{"compound": "Pd5Se4", "space_group": "P21/c", "system": "(10-1) surface", "method": "RPBE", "γ_surf [J m-2]": 0.40}
{"compound": "Ni4Sr3As4", "space_group": "#71", "method": "r²SCAN+rVV10", "calculated density [g/cm3]": 6.50, "E_compound − E_competing phases [meV/atom]": 192, "cohesion energy [eV atom⁻¹]": 4.08, "total density of states (TDOS) at EF [per eV per atom]": 0.46}
{"compound": "Mg2RhZn3", "space_group": "R-3m", "method": "r²SCAN+rVV10", "calculated density [g/cm3]": 6.22, "E_compound − E_competing phases [meV/atom]": -68, "cohesion energy [eV atom⁻¹]": 2.80, "total density of states (TDOS) at EF [per eV per atom]": 0.38}
{"compound": "TaUC2(10-14) surface", "space_group": "#166", "method": "DFT-r2SCAN", "work function φ [eV]": 2.89}
{"compound": "trechmannite (AgAsS2)", "method": "r²SCAN+rVV10", "elongation ratio of the Wulff shape": 1, "Wulff shape flatness": 1.427, "largest {hkl} Wulff area fraction [%]": 66, "weighted surface energy of the Wulff shape [J m-2]": 0.37, "E_form (5 nm NP) [eV atom⁻¹]": -0.111, "equilibrium crystal shape (ECS) sphericity Ψ": 0.89}
{"compound": "Hf24PbSi7O64", "space_group": "#111", "method": "DFT-r2SCAN", "formation enthalpy [eV atom⁻¹]": -3.52}
{"compound": "Mo2Ba4LiN7(110) surface", "space_group": "#13", "method": "DFT-r2SCAN", "ionization energy [eV]": 2.68}
{"compound": "TaRh31", "space_group": "Pm-3m", "method": "DFT-r2SCAN", "net spin moment [μB per atom]": 0.00}
{"compound": "PbSe2", "space_group": "#140", "method": "r²SCAN+rVV10", "net spin moment [μB per atom]": 0.00}
{"compound": "IrFeCa2O6 double perovskite", "method": "DFT-HSE06", "calculated bandgap energy [eV]": 1.30}
{"compound": "ilmenite SnMgO3", "method": "G0W0 with the Bethe-Salpeter equation (from r²SCAN)", "remark": "estimated for the indirect exciton, with the direct one at 5.20 eV", "calculated Eg^opt (G0W0+BSE) [eV]": 4.99, "measured": "SnMgO3 (phase not stated): optical gap = 3.38 eV (film, direct allowed, spray-deposited from 1:1 Mg:Sn solution, annealed at 500 C, Tauc plot)"}
{"compound": "CoCd15Sn16As24P8", "space_group": "P1", "method": "r²SCAN+rVV10", "bulk elastic modulus [GPa]": 61}